Calculated properties

compound, symmetry, method, maximum local moment m_max [μ_B], saturation magnetisation μ_0M_s [T], spin polarization ratio at the Fermi energy (absolute value) [%], E(lowest non-FM order) − E(FM) [meV per magnetic atom]
YFeNiGeSi, #44, r2SCAN meta-GGA, 2.16, 0.00, 0.0, -40